According to hybrid DFT (HSE06), a molybdenum interstitial (Mo(i)) in alpha-aluminum(III) oxide (net spin 1 μB at charge +1 and 0 μB at charge 0) (remark: such values missed their lab check) has an emission width at 0 K (electron capture at charge +1) of 0.73 eV and an emission width at 0 K (hole capture at charge 0) of 0.74 eV.